Crystal, Space group, Case, Method, Remark, Result
rhombohedral Sb, -, "(0001) surface, 11.0 Å thick film", LDA, doubtful, electronic DOS in a window of about ±0.2 eV centered on the Fermi energy 0.064 states/eV per atom
VSnS4, C2/m, "sheet, 2 layers", PW91, -, electronic DOS in a window of about ±0.2 eV centered on the Fermi energy 0.417 states/eV per atom; spin polarization near EF 59.50 %; maximum spin magnetic moment on a single atom 0.694 Bohr magnetons
Ge1 Rh1, -, "(001)-cut slab, approximately 10 Å thick", WC, -, electronic DOS in a window of about ±0.2 eV centered on the Fermi energy 0.557 states/eV per atom
trigonal Co1 Ru1, #164, "(10-10) surface, 4.6 Å thick film", PBE, -, electronic DOS in a window of about ±0.2 eV centered on the Fermi energy 1.418 states/eV per atom; spin polarization near EF -35.06 %; maximum spin magnetic moment on a single atom 1.752 Bohr magnetons
trigonal C1 N1 Nb1 W1, #156, "(11-20) surface, 4.4 Å thick film", r²SCAN+SOC, -, electronic DOS in a window of about ±0.2 eV centered on the Fermi energy 0.723 states/eV per atom
rhombohedral Hf1 N2 Zr1, #166, "(10-10) surface, 5.5 Å thick film", r2SCAN, -, electronic DOS in a window of about ±0.2 eV centered on the Fermi energy 0.360 states/eV per atom
Au, -, "(311) surface, 11.1 Å thick film", PBE, -, electronic DOS in a window of about ±0.2 eV centered on the Fermi energy 0.324 states/eV per atom
rhombohedral Ge1 Li1 Si1, #160, -, PBEsol+D3(BJ)+SOC, -, electronic DOS in a window of about ±0.2 eV centered on the Fermi energy 0.288 states/eV per atom; ⟨vF⟩ 7.585 10⁵ m/s
tetragonal Ge1 Si1 W1, #129, "(100) surface, 9.8 Å thick film", PBEsol, -, electronic DOS in a window of about ±0.2 eV centered on the Fermi energy 0.554 states/eV per atom
1T-NbS2, P-3m1, "sheet, 2 layers", PBE+D3(BJ), -, electronic DOS in a window of about ±0.2 eV centered on the Fermi energy 0.581 states/eV per atom
Heusler Ni₂MnSn, #225, "(110) surface, 4.3 Å thick film", PBE, -, electronic DOS in a window of about ±0.2 eV centered on the Fermi energy 0.804 states/eV per atom; spin polarization near EF -16.74 %; maximum spin magnetic moment on a single atom 3.678 Bohr magnetons
tetragonal Al1 As1 Ge1 Se1, #123, -, AM05, -, electronic DOS in a window of about ±0.2 eV centered on the Fermi energy 0.248 states/eV per atom
orthorhombic Mo1 Te4 W1, #31, "nanosheet, 1 layer thick", PBE+D3(BJ), -, electronic DOS in a window of about ±0.2 eV centered on the Fermi energy 0.194 states/eV per atom
epsilon-TaN, #189, "(10-11) surface, 7.3 Å thick film", PBEsol, -, electronic DOS in a window of about ±0.2 eV centered on the Fermi energy 0.449 states/eV per atom
orthorhombic C1 N2 Nb1 Zr2, #44, "(010) surface, 4.5 Å thick film", PBEsol, -, electronic DOS in a window of about ±0.2 eV centered on the Fermi energy 0.422 states/eV per atom
orthorhombic Si4 Ta1 Ti1, #38, "(010) surface, 3.5 Å thick film", PW91, -, electronic DOS in a window of about ±0.2 eV centered on the Fermi energy 0.974 states/eV per atom
monoclinic C1 Ge1 Si2, #8, "(010) surface, 8.6 Å thick film", optB88-vdW, -, electronic DOS in a window of about ±0.2 eV centered on the Fermi energy 0.142 states/eV per atom
alpha-Ti, #194, "(10-10) surface, 5.0 Å thick film", LDA, -, electronic DOS in a window of about ±0.2 eV centered on the Fermi energy 2.005 states/eV per atom
tetragonal B2 Co1 Fe1, #119, "(100) surface, 5.8 Å thick film", r2SCAN, -, electronic DOS in a window of about ±0.2 eV centered on the Fermi energy 0.540 states/eV per atom; spin polarization near EF -24.21 %; maximum spin magnetic moment on a single atom 2.176 Bohr magnetons
Nb2CN, Imm2, -, optB86b-vdW, -, electronic DOS in a window of about ±0.2 eV centered on the Fermi energy 0.529 states/eV per atom; ⟨vF⟩ 3.340 10⁵ m/s
monoclinic In2 Mg1 Sb1, #8, -, PBEsol, -, electronic DOS in a window of about ±0.2 eV centered on the Fermi energy 0.322 states/eV per atom; ⟨vF⟩ 8.110 10⁵ m/s
1T-PtSe₂, #164, -, LDA, -, electronic DOS in a window of about ±0.2 eV centered on the Fermi energy 0.253 states/eV per atom; ⟨vF⟩ 4.826 10⁵ m/s
NiAs-type PtSb, P63/mmc, "(10-10) surface, 3.7 Å film", PBE, -, electronic DOS in a window of about ±0.2 eV centered on the Fermi energy 0.935 states/eV per atom
cubic Cd1 Se1, #225, -, PBEsol, doubtful, electronic DOS in a window of about ±0.2 eV centered on the Fermi energy 0.200 states/eV per atom